Simulation summary

| Formula | Symmetry | System | Method | Result |
|---|---|---|---|---|
| ThCN | C2/m | electrons | HSE06 with spin–orbit coupling | thermoelectric power at 600 K and a carrier density of 1e+18 cm⁻³ -715 μV/K; thermoelectric power at 600 K and a carrier density of 1e+19 cm⁻³ -516 μV/K; thermoelectric power at 600 K and a carrier density of 1e+20 cm⁻³ -318 μV/K; thermoelectric power at 600 K and a carrier density of 1e+21 cm⁻³ -121 μV/K |
| nickel monophosphide (NiP) | Pbca | p-type carriers | HSE06 with spin–orbit coupling | thermoelectric power at 600 K and a carrier density of 1e+18 cm⁻³ -4 μV/K; thermoelectric power at 600 K and a carrier density of 1e+19 cm⁻³ -4 μV/K; thermoelectric power at 600 K and a carrier density of 1e+20 cm⁻³ -3 μV/K; thermoelectric power at 600 K and a carrier density of 1e+21 cm⁻³ 2 μV/K |
| BaGeB₂Se₆ | P1 | n-type carriers | r2SCAN with spin–orbit coupling | thermoelectric power at 600 K and a carrier density of 1e+18 cm⁻³ -729 μV/K; thermoelectric power at 600 K and a carrier density of 1e+19 cm⁻³ -530 μV/K; thermoelectric power at 600 K and a carrier density of 1e+20 cm⁻³ -333 μV/K; thermoelectric power at 600 K and a carrier density of 1e+21 cm⁻³ -138 μV/K |
| calcium yttrium sulfide CaY₂S₄ | Pnma | p-type carriers | HSE06 with spin–orbit coupling | thermoelectric power at 600 K and a carrier density of 1e+18 cm⁻³ 592 μV/K; thermoelectric power at 600 K and a carrier density of 1e+19 cm⁻³ 395 μV/K; thermoelectric power at 600 K and a carrier density of 1e+20 cm⁻³ 204 μV/K; thermoelectric power at 600 K and a carrier density of 1e+21 cm⁻³ 57 μV/K |
| InSbTe3 | P21/m | holes | HSE06 with spin–orbit coupling | thermoelectric power at 600 K and a carrier density of 1e+18 cm⁻³ -19 μV/K; thermoelectric power at 600 K and a carrier density of 1e+19 cm⁻³ -14 μV/K; thermoelectric power at 600 K and a carrier density of 1e+20 cm⁻³ 37 μV/K; thermoelectric power at 600 K and a carrier density of 1e+21 cm⁻³ 70 μV/K |
| tantalum mononitride (TaN) | I4₁md | p-type carriers | HSE06 with spin–orbit coupling | thermoelectric power at 600 K and a carrier density of 1e+18 cm⁻³ 421 μV/K; thermoelectric power at 600 K and a carrier density of 1e+19 cm⁻³ 231 μV/K; thermoelectric power at 600 K and a carrier density of 1e+20 cm⁻³ 89 μV/K |
| barium magnesium hafnium oxide BaMg₂Hf₂O₇ | I4/mmm | n-type carriers | HSE06 with spin–orbit coupling | thermoelectric power at 600 K and a carrier density of 1e+18 cm⁻³ -608 μV/K; thermoelectric power at 600 K and a carrier density of 1e+19 cm⁻³ -410 μV/K; thermoelectric power at 600 K and a carrier density of 1e+20 cm⁻³ -219 μV/K; thermoelectric power at 600 K and a carrier density of 1e+21 cm⁻³ -80 μV/K |
| cesium samarium sulfide CsSmS₂ | R-3m | p-type carriers | HSE06 | thermoelectric power at 600 K and a carrier density of 1e+18 cm⁻³ 694 μV/K; thermoelectric power at 600 K and a carrier density of 1e+19 cm⁻³ 496 μV/K; thermoelectric power at 600 K and a carrier density of 1e+20 cm⁻³ 303 μV/K; thermoelectric power at 600 K and a carrier density of 1e+21 cm⁻³ 147 μV/K |